Simulation summary

crystal & space group & functional & relative energy of the rock-salt form [meV per atom] \\
\hline
wurtzite CdO & P63mc & r²SCAN & -78 \\
zinc-blende cobalt monoxide & - & r²SCAN & 46 \\